Simulation summary

Task: estimate the HISS result for an N dangling bond (backed by three Ga) near the interface of Si3N4 on the polar faces of GaN (0.8 Å into the GaN from interface 2, the N face, (000-1), of GaN against Si3N4, total charge +1, reaction: N-H + H on an anion → bare N + H2) (remark: one path at one site in one model; a lower spin state wasn't relaxed; not checked against measurements).
Answer: energy of the initial state relative to the neutral dangling bond alone, H2 in the gas and a hole at the valence edge of GaN -6.41 eV

Task: estimate the HSE06 hybrid DFT result for an N dangling bond (backed by three Ga) near the interface of SiO2 on the polar faces of GaN (0.8 Å into the GaN from interface 2, the N face, (000-1), of GaN against SiO2, total charge +1, reaction: N-H + H on an anion → bare N + H2) (remark: one path at one site in one model; not checked against measurements).
Answer: energy of the initial state relative to the neutral dangling bond alone, H2 in the gas and a hole at the valence edge of GaN -5.18 eV